| Formula | Space group | Case | Functional | Remark | Result |
|---|---|---|---|---|---|
| RbKMnF6 | F-43m | neutral Rb vacancy, 36-atom cell, from the pure elements | r2SCAN+rVV10 | - | formation energy E_f 7.45 eV |
| Bi2SO6(001) surface | #15 | 15.6 Å slab | HSE06 | - | mean nearest-neighbour distance 1.775 angstrom; film thickness t from the outermost nuclear positions 14.40 angstrom; minimum atomic pair distance r_min 1.458 angstrom |
| ScTi2N2 | Immm | (010) surface, 4.1 Å film | r2SCAN | - | mean nearest-neighbour distance 2.095 angstrom; film thickness t from the outermost nuclear positions 2.211 angstrom; minimum atomic pair distance r_min 2.042 angstrom |
| barium yttrium oxide | #227 | cesium dopant on a barium site, substituted fraction x = 1/8 | r2SCAN+SOC | - | energy of substitution 5.37 eV |
| Sc6As2S | C2/m | - | r2SCAN+rVV10 | - | electronic density of states near the Fermi level (within about 0.4 eV) 0.828 states/eV per atom |
| SrAgCrTe3(010) surface | #11 | 8.4 Å slab | r2SCAN+rVV10 | - | maximum site-projected spin moment 3.403 μB |
| Hf2Cu2SnSiAsP | I212121 | - | HSE06 | doubtful: it includes the strain energy of another functional's geometry | energy of mixing ΔE_mix (reference states: Hf2Cu2SnSiAs2 and Hf2Cu2SnSiP2, both in space group P-4m2) 5.106 meV/atom |
| Sr2MgRhO6 | #87 | neutral missing oxygen atom (6-fold site), 30 atoms per supercell | PBEsol | not the ground state | electronic density of states near the Fermi level (within about 0.4 eV) 0.445 states/eV per atom; spin polarization ratio near the Fermi energy -21.72 %; net spin magnetic moment per cell 6.572 μB; maximum site-projected spin moment 0.970 μB |
| TiRu4Al3 | #139 | platinum dopant on a ruthenium site, substituted fraction x = 1/16 | HSE12 | - | electronic density of states near the Fermi level (within about 0.4 eV) 0.410 states/eV per atom |
| molybdenum iron boride | #127 | carbon dopant on a boron site, substituted fraction x = 1/12 | r2SCAN | - | cell parameter a 5.760 angstrom; c 3.137 angstrom; avg. dopant–NN distance 1.749 angstrom; lattice volume change on a per-atom basis -0.391 % |
| NbRh3 | #221 | tin dopant on a niobium site, Sn doping level: 25% | r2SCAN | - | electronic density of states near the Fermi level (within about 0.4 eV) 0.658 states/eV per atom |
| Sc2Ga3AlN6 | C2/m | - | GW (G0W0 from PBEsol) | - | computed direct gap Eg,dir 2.998 eV |
| Ta2CrSe4Te2 | #156 | - | rVV10 | not the ground state; doubtful | enthalpy of formation -0.48 eV/atom |
| HfPd4Zn5(101) surface | #123 | 6.0 Å slab | HSE06 | doubtful: it includes the strain energy of another functional's geometry | surface energy per unit area 1.56 J/m^2 |
| SnSi4 | #44 | indium dopant on a tin site, substituted fraction x = 1/10 | HSE06 | - | energy of substitution 0.66 eV |
| BaZnIn(010) surface | #12 | 5.0 Å slab | HSE06 | - | computed VBM–CBM gap 0.00 eV |